DFT results

r2SCAN gives Y₂CS (R3̄m, rhombohedral) a volume per atom of 19.1 Å³/atom.
r²SCAN+U predicts that Ca₂NiTiO₆ (R3̄, rhombohedral) has a u_rms,∥c(O, 298 K) of 0.095 Å and a u_rms,⊥c(O, 298 K) of 0.082 Å.
r2SCAN gives AgScSe₂ (P2₁2₁2₁, orthorhombic) a hole polaron coupling constant (Froehlich alpha) of 1.01, a h⁺ polaron binding energy of 31 meV, a polaron-renormalized hole effective mass of 0.75 m_0 and an average ħω_LO of 30 meV.
r2SCAN gives Ba3Ge5 (Cmcm) a resistivity ρ_a at T = 300 K of 130 uOhm cm, a 300 K resistivity in the b direction of 130 uOhm cm and a resistivity parallel to c at 300 K of 110 uOhm cm.
r²SCAN+rVV10 predicts that Ba4Se3S (R-3m) (at 300 K) has a median mean free path of heat carriers of 31 nm, a median heat-carrier speed of 1.8 km/s and a median phonon scattering time for heat-carrying modes of 18 ps.
HSE06+SOC predicts that holes in KBPO4F (Cc) (remark: The holes are so heavy that they may hop rather than move in bands, which the calculation assumes) has a largest ratio of power factor to scattering time at 300 K of 3.7 ×10¹⁰ W/(m K² s), a largest ratio of power factor to scattering time at 600 K of 3.1 ×10¹⁰ W/(m K² s) and a largest ratio of power factor to scattering time at 900 K of 3.0 ×10¹⁰ W/(m K² s).
r²SCAN+rVV10 predicts that C₁₆H₁₀CdN₆S₂ (P1̄, triclinic) (remark: without LO-TO splitting) has a highest Γ-point phonon frequency of 3206 cm^-1.
r²SCAN+rVV10 predicts that Cu₃(SeO₃)₂F₂ (C2/m, monoclinic) has a Cu-projected mean phonon frequency of 202 cm^-1, a Se-projected mean phonon frequency of 248 cm^-1, an O-projected mean phonon frequency of 452 cm^-1 and a F-projected mean phonon frequency of 213 cm^-1.